DFT results

amorphous InGaZnO4 of low density (5.24 g/cm³), O atom (bonded to 2 In and 1 Ga; to 3 In and 1 Ga without the defect; 3.14 Å from the defect) at an O vacancy holding one H (charge -1; as H on metal; the missing O was bonded to 1 In, 2 Ga and 1 Zn; nearest metals Zn at 1.6 Å, In at 2.0 Å, Ga at 2.3 Å, In at 3.2 Å and Ga at 3.4 Å)
functional: r²SCAN
remark: such values missed their lab check; a learned potential made the glass; it may ionize in a larger cell; metals trap two of the electrons, and in HSE06 such forms are almost never as stable as charge +1
¹⁷O quadrupole coupling C_Q (eQV_zz/h): 4.43 MHz
EFG tensor asymmetry: 0.46